K2MnPdCl6 (I4/m)
functional: r²SCAN+U
largest atom-resolved magnetic moment: 4.38 Bohr magnetons
volume magnetization μ0M: 0.00 T
energy by which FM order is favored over the best competing order: -6 meV per magnetic atom

TlSrHfTaO6 (F-43m)
functional: hybrid DFT (HSE06)
calculated smallest direct gap: 3.09 eV

Sr(OH)2·H2O (Pc)
functional: r²SCAN+rVV10
total magnetic moment per atom: 0.00 μ_B/atom

CoF4 (R-3)
functional: r²SCAN+U
ΔEf: -1.64 eV atom⁻¹

Cs3As7 (P21/m), ISPIN = 1
functional: r²SCAN+rVV10
D_calc: 4.11 g/cm^3
cohesive energy per atom: 2.85 eV atom⁻¹

Dy8Ge5C2 (I-4)
functional: DFT (r2SCAN)
volume per atom: 21.8 A^3/atom

ordered BaHf0.5Zr0.5O3 (Fm-3m)
functional: DFT (r2SCAN)
D_calc: 7.22 g/cm^3
energy relative to competing phases: 0 meV per atom
cohesive energy per atom: 6.94 eV atom⁻¹

TaOCl2 (C2/m)
functional: G0W0 from HSE06
lowest direct QP gap from one-shot GW starting from HSE06: 2.78 eV
minimum direct gap minus fundamental gap (G0W0 on HSE06): 0.08 eV

URhSb (F-43m)
functional: DFT (PBE)
D_calc: 10.89 g/cm^3
energy relative to competing phases: 10 meV per atom
cohesive energy per atom: 5.40 eV atom⁻¹
N(EF): 2.94 per eV per atom

Na4Mn5O10 (C2/m)
functional: r²SCAN+U+rVV10
ΔEf: -1.99 eV atom⁻¹

Ru8B7P (P-6m2)
functional: DFT (r2SCAN)
ΔEf: -0.35 eV atom⁻¹

CsCr2F5 (P-62m)
functional: r²SCAN+U
ΔEf: -2.71 eV atom⁻¹

CsYZn3Se5 (R3m)
functional: r²SCAN+rVV10
volume per atom: 26.1 A^3/atom

cubic Laves phase SrPt2
functional: DFT (PBE)
total magnetic moment per atom: 0.00 μ_B/atom

chalcopyrite InGaP2 (I-42d)
functional: DFT (r2SCAN)
ΔEf: -0.44 eV atom⁻¹

K3ZnP2H (Cm), start: HSE06
functional: derived from G0W0 from HSE06
Eg(G0W0) − Eg(HSE06): 0.93 eV

YCoGeH2 (P63/mmc)
functional: DFT (r2SCAN)
remark: the magnetic order is undecided
largest atom-resolved magnetic moment: 0.23 Bohr magnetons
volume magnetization μ0M: 0.07 T
magnitude of the spin polarisation P at the Fermi energy: 27 %
energy by which FM order is favored over the best competing order: 1 meV per magnetic atom

double perovskite Ba2LuTaO6
functional: DFT (PBE)
calculated E_gap: 3.50 eV

CsYMgTe2Se (Cmcm)
functional: DFT (r2SCAN)
volume per atom: 35.6 A^3/atom

ThMn2Ni2Cu (P6/mmm)
functional: DFT (PBE)
total magnetic moment per atom: 1.14 μ_B/atom

LiCd9Ti4Cl26 (R3)
functional: r²SCAN+U+rVV10
calculated E_gap: 0.00 eV

Th2Co15Ni2 (R-3m)
functional: DFT (r2SCAN)
total magnetic moment per atom: 1.30 μ_B/atom

MnPt (Imma)
functional: DFT (r2SCAN)
ΔEf: -0.73 eV atom⁻¹

YPt4Al4 (P63/mmc)
functional: the learned potential PET-MAD
E(lowest other structure found) − E(crystal) from an ML potential at its own optimized geometries: 20 meV per atom

ZnBeGe2N4 (Pm)
functional: r²SCANh
volume per atom: 10.2 A^3/atom

vacancy-ordered double perovskite Rb2PtBr6 (Fm-3m), gap: HSE06, wavelength: 589, thickness: 500
functional: r²SCAN+rVV10
calculated Kane parameter Ep for the transition across the lowest direct bandgap: 0.00 eV

CsZn4P3 (P4/mmm)
functional: DFT (r2SCAN)
r2SCAN electronic dielectric constant: 8.59

GeTeSe (I212121)
functional: DFT (r2SCAN)
volume per atom: 32.2 A^3/atom

MnInCrI6 (P-31c)
functional: r²SCAN+U+rVV10
largest atom-resolved magnetic moment: 4.61 Bohr magnetons
volume magnetization μ0M: 0.00 T
magnitude of the spin polarisation P at the Fermi energy: 0.0 %
energy by which FM order is favored over the best competing order: -24 meV per magnetic atom

MgAl2S4 (Fd-3m)
functional: hybrid DFT (HSE06)
ΔEf: -1.34 eV atom⁻¹

LiPO2F2 (P42mc), start: r²SCAN
functional: GW (G0W0 from r²SCAN)
calculated E_gap: 10.93 eV

SrTiTeO6 (P312)
functional: DFT (r2SCAN)
shear modulus of elasticity: 47 GPa
Young's modulus: 123 GPa